First-principles data

La₁₆YNi₇Ir₈O₄₈ (P-1, triclinic) by r²SCAN+U → shear modulus 54 GPa, Young's modulus E 146 GPa
FeGa7Al24N32 (Cm) by r2SCAN → shear modulus 125 GPa, Young's modulus E 312 GPa
InGaTe (indium gallium telluride) (Cmcm, orthorhombic) by r²SCAN+rVV10 → shear modulus 16 GPa, Young's modulus E 42 GPa
MoCr7 (R-3m) by r2SCAN → shear modulus 117 GPa, Young's modulus E 263 GPa
K4Sn3Se8 (Ccce) by r²SCAN+rVV10 → shear modulus 11 GPa, Young's modulus E 29 GPa
Ca₃TlN (calcium thallium nitride) (Pm-3m, cubic) by PBEsol → shear modulus 37 GPa, Young's modulus E 90 GPa
B2 HfRu (Pm-3m) by r2SCAN → shear modulus 109 GPa, Young's modulus E 278 GPa
W-Rh compound W₃₁Rh (Fm-3m, cubic) by r2SCAN → shear modulus 153 GPa, Young's modulus E 396 GPa